Computed values

[HSE12s] Nb4MoGe3 (C2/c), neutral Mo-on-Ge antisite (next to 2 Ge and 8 Nb), 32-atom cell: density of states within about 0.4 eV of the Fermi level = 0.461 states/eV per atom
[HSE12s] Cr₂C (R-3m), P incorporated on the C sublattice (PC), with 14.3% phosphorus: density of states within about 0.4 eV of the Fermi level = 0.495 states/eV per atom